Computed values

According to DFT (PBEsol), interstitial C in rutile GeO2 (P42/mnm) (in the lowest form on its migration path) (remark: not checked against measurements) has a lowest diagonal component of the elastic dipole tensor in its principal axes, for charge state +2 and a Fermi level at the valence band edge (positive if it swells the crystal) of 12.1 eV, a middle eigenvalue of the elastic dipole tensor, charge state +2, E<sub>F</sub> at the valence band maximum (positive for lattice expansion) of 12.6 eV and a highest elastic dipole principal value for the defect with charge +2, Fermi level at the top of the valence band (expansion positive) of 19.9 eV.
According to r²SCAN ΔSCF, Hf on Si's site next to interstitial O in alpha-quartz SiO2 (P3221) (charge -2, atom: Si with 5 O at 1.68 to 1.75 Å, 1.4 Å from the defect) (remark: such values missed their lab check; the frozen core may make Si's shifts 10 to 20% too large) has a Si 2p core-level shift relative to the perfect crystal of -2.51 eV, a Si 2p initial-state CLS vs. defect-free bulk of -2.17 eV and a ΔE<sub>B</sub>(Si 2p) due to final-state effects (vs. the pristine host) of -0.34 eV.
According to HSE06 on r²SCAN+rVV10 geometries, antipolar orthorhombic (Pbca) HfO<sub>2</sub> doped with 6.25 cat.% Al, charge-compensated by oxygen vacancies on 1.56% of the O sites (epitaxial constraint: polar phase (001), biaxial strain -2%, orientation of lowest energy for this phase, 1 SQS, Hf<sub>30</sub>Al<sub>2</sub>O<sub>63</sub>) (remark: not checked against measurements) has an energy relative to the polar o-phase (Pca2_1) film of -25.8 meV per formula unit.
According to LDA + Kubo-Greenwood on PBEsol geometries, randomly placed interstitial O atoms in NbSi2 (P6222) (5.8 per 100 lattice sites, atoms at rest, averaged over directions) (remark: not checked against measurements) has a ρ<sub>0</sub> of 201 μΩ cm and a residual resistivity per unit defect concentration of 35 μΩ cm per % of sites.
At the r²SCAN-D4/SMD//B3LYP-D4 level, HF<sub>2</sub>⁻-mediated Si–N bond scission in the SiCN model cluster Si(OH)<sub>3</sub>-N(CH<sub>3</sub>)<sub>2</sub> in water (associative pathway, 3 additional explicit waters, etchant concentration 1 mol/L) (remark: this method missed its lab check; the change with temperature is unreliable; ωB97M-V's Si-N barriers are far below those from measured etch rates) shows a log₁₀(k<sub>TST</sub>/s⁻¹) per bond (80 °C, [etchant] = 1 M) of 8.6.
According to ωB97X-D3(BJ), gaseous RhF2(NH2)⁺ (quartet, cation of: amidodifluororhodium) (remark: a ground state's spin is unsure) has a Hirshfeld charge on Rh of 0.95 e, a lowest F Hirshfeld atomic charge of -0.18 e, a highest net charge on an individual fluorine atom from Hirshfeld population analysis of -0.16 e, a Hirshfeld charge of the amido ligand of 0.39 e, a Hirshfeld atomic spin population of rhodium of 1.65 and a lowest Hirshfeld spin population on a single F atom of 0.23.
At the PBE0-D3(BJ)//ωB97X-D3(BJ) level, the gas-phase dissociation CoH(CO)3 → Co(CO)3 + H (remark: not checked against measurements; the double hybrid and the other functionals disagree) shows a dissociation energy at 0 K of 2.15 eV.
According to r²SCAN+rVV10, rock salt Ga0.75Sc0.25N with Al on 25% of the cation sites (stress-free, one quasi-random Ga24Sc12Al12N48 cell) has a lattice parameter a of 4.251 Å.